{"compound": "SnSSe (Se/Sn/S, bottom to top) atop monolayer ZrSe2, AbC CaB stacking", "system": "bottom-up stacking notation, uppercase anions, strained into a commensurate 1×1 cell", "method": "LDA", "remark": "not checked against measurements; rough, as the gap is nearly or fully closed", "energy difference ΔE from the AbC AbC configuration [meV per unit cell]": 89.52, "interlayer spacing d (between the facing atomic planes) [Å]": 3.526, "ΔV (top vacuum − bottom vacuum) [mV]": -109.9}
{"compound": "a bilayer of HfSSe (Se-Hf-S from the bottom) on ZrS2 in AbC CaB stacking", "system": "sites lettered from the bottom, anions in capitals, strained to a common lattice", "method": "LDA", "remark": "not checked against measurements", "energy difference ΔE from the AbC AbC configuration [meV per unit cell]": 80.11, "interlayer spacing d (between the facing atomic planes) [Å]": 3.415, "ΔV (top vacuum − bottom vacuum) [mV]": 151.8}
{"compound": "parallel bilayer of MgCl2 on HfS2 with its upper layer shifted 5/6 of the cell's long diagonal from AbC CaB stacking", "system": "heterostructure strained to a common lattice, labels start at the bottom plane, capital letters mark anions, AbC AbC stacking sits at 1/3", "method": "r2SCAN+rVV10", "remark": "not checked against measurements", "energy difference ΔE from the AbC AbC configuration [meV per unit cell]": 36.17, "interlayer spacing d (between the facing atomic planes) [Å]": 3.447, "ΔV (top vacuum − bottom vacuum) [mV]": 77.0}
{"compound": "a bilayer of SnSSe (Se-Sn-S from the bottom) on ZrS2 with its upper layer shifted 7/12 of the cell's long diagonal from AbC CaB stacking", "system": "sites lettered from the bottom, anions in capitals, strained to a common lattice, AbC AbC is at 1/3", "method": "r2SCAN+rVV10", "remark": "not checked against measurements", "energy difference ΔE from the AbC AbC configuration [meV per unit cell]": 17.37, "interlayer spacing d (between the facing atomic planes) [Å]": 3.214, "ΔV (top vacuum − bottom vacuum) [mV]": -301.3}